Computed values

| Compound | Symmetry | System | Method | Remark | Result |
|---|---|---|---|---|---|
| KPb2 | Fd-3m | - | DFT-r2SCAN | doubtful: the k-mesh, or the interpolation on it, may be too coarse | heat of formation -0.30 eV atom⁻¹ |
| TiTaRu2 | P4/mmm | (110) surface, 4.3 Å film | AM05 | - | calculated band-gap energy 0.00 eV |
| Ag2CO3 | P21/m | (001) surface, 9.8 Å film | DFT-r2SCAN | - | valence band maximum below the vacuum level 6.40 eV |
| TiMo2SiC4 | P3m1 | Ta substituting for Mo (site 4 of 4), 25% Ta | vdW-DF-cx | - | near-Fermi-level density of states (DOS, window half-width ≈ 0.4 eV) 0.488 states/eV per atom |